Simulation summary

Task: estimate the r²SCAN+rVV10 result for the reaction BH3(g) + H* → BH2* + H2(g) (exchange with a surface group; the two bonds swap partners) at a surface Si atom at a step's edge on H-passivated Si(001)-(2×1) with nonrebonded SB step edges (4.73 nm² slab cell) (remark: the saddle covers only a later part of the step).
Answer: transition-state interatomic distance of the B–Si bond made in the reaction 1.98 Å, R(H-H) in the transition-state geometry, new bond 0.75 Å, TS bond length of the B–H bond that is cleaved 2.18 Å, TS bond length of the Si–H bond that is cleaved 3.32 Å and lower bound on the magnitude of the imaginary frequency at the transition state 263 cm^-1